With r2SCAN+U+rVV10, we obtain for the pyrochlore Mn2Y2O7(211) surface a surface energy of 2.13 J/m^2.

Calculations on the Th6Mn23-type Fe23Y6(111) surface with DFT-r2SCAN yield a surface energy of 1.74 J/m^2.

Calculations on the PbAg2Se3(023) surface (Cc) with r2SCAN+rVV10 yield a surface energy of 0.39 J/m^2.

With DFT-r2SCAN, we obtain for the Ni14FeTi(201) surface (P4/mmm) a surface energy of 2.43 J/m^2.

Calculations on the Hf2Ge(332) surface (I4/mcm) with DFT-PBEsol yield a surface energy of 2.21 J/m^2.

With DFT-r2SCAN, we obtain for the CdCu2SiSeS3(001) surface (Cm) a surface energy of 0.36 J/m^2.

With r2SCAN+rVV10, we obtain for the (021) surface of Ba2CdAs2 (Cmc21) (remark: may be polar) a surface energy of 0.74 J/m^2.

With r2SCAN+rVV10, we obtain for the SnHgTl2Te4(110) surface (I-42m) a surface energy of 0.32 J/m^2.

Calculations on the (0001) surface of Y4As3 (R-3m) with DFT-r2SCAN yield a surface energy of 0.78 J/m^2.

With r2SCAN+rVV10, we obtain for the In32AuHg7Se24(-121) surface (P1) (remark: perhaps lowered by a distortion) a surface energy of 0.39 J/m^2.

Calculations on the AgCu4Sr(201) surface (Cmmm) with DFT-r2SCAN yield a surface energy of 1.06 J/m^2.

Calculations on the beta-Rb2C2O4(021) surface with DFT-r2SCAN yield a surface energy of 0.23 J/m^2.